Task: estimate the r2SCAN meta-GGA result for Y3MgO [Pm-3m].
Answer: net magnetic moment 0.00 μB per atom